Computed values

* MgAuF₅ (P1̄, triclinic), indium substitutional on magnesium (In_Mg), 1/4 substitution: MS0 (remark: doubtful) calculated largest gap near E_F 1.660 eV